First-principles data

Mo2Fe21B6 in Fm-3m by r2SCAN meta-GGA -> mean Bader charge (Mo) 0.52 e, mean Bader charge (Fe) 0.20 e, mean Bader charge (B) -0.87 e